Calculated properties

* LiSbO2 (#15): derived from perturbation theory for the dielectric response (r²SCAN) in-plane birefringence 0.100
* InOCl (#59): derived from perturbation theory for the dielectric response (r²SCAN) in-plane birefringence 0.120
* CdAlCl4 (#12): derived from perturbation theory for the dielectric response (r²SCAN) in-plane birefringence 0.082
* ScSeI (#59): derived from perturbation theory for the dielectric response (r²SCAN) in-plane birefringence 0.029
* AlCl3 (#12): derived from perturbation theory for the dielectric response (r²SCAN) in-plane birefringence 0.001
* YBr3(ClO2)2 (#12): derived from perturbation theory for the dielectric response (r²SCAN) in-plane birefringence 0.408
* Hg2SCN (#12): derived from perturbation theory for the dielectric response (r²SCAN) in-plane birefringence 1.678
* SbPO4 (#11): derived from perturbation theory for the dielectric response (r²SCAN) in-plane birefringence 0.087
* AgC4N3 (Ima2): derived from perturbation theory for the dielectric response (r²SCAN) in-plane birefringence 0.078
* GaOBr (Pmmn): derived from perturbation theory for the dielectric response (r²SCAN) in-plane birefringence 0.249
* InOBr (#59): derived from perturbation theory for the dielectric response (r²SCAN) in-plane birefringence 0.205
* Mg(ClO2)2 (C2/m): derived from perturbation theory for the dielectric response (r²SCAN) in-plane birefringence 0.272